| crystal | symmetry | method | computed bandgap energy [eV] |
|---|---|---|---|
| InNa3Br6 | P-31c | hybrid DFT (HSE06) | 4.12 |